| Compound | Case | Theory | Remark | Result |
|---|---|---|---|---|
| fivefold-coordinated site on ScF₃(100) | reaction ScI* + 2 F* → Sc vacancy + ScF2I(g) at a top Sc atom (originally bonded to 5 F), 1.62 nm² cell | ωB97M-V//r²SCAN+rVV10 | not checked against measurements; the vacancy's form may be peculiar to r2SCAN+rVV10 | energy to desorb the etch product 5.68 eV |
| monoclinic ZrO₂ (space group P21/c) with germanium at a cation fraction of 12.5% filling one adjacent cation plane after another, the planes being normal to the polar phase's a axis | stress-free, Zr28Ge4O64 cell | r²SCAN+rVV10 | - | monoclinic β angle 98.2 °; volume/cation 34.50 Å3 |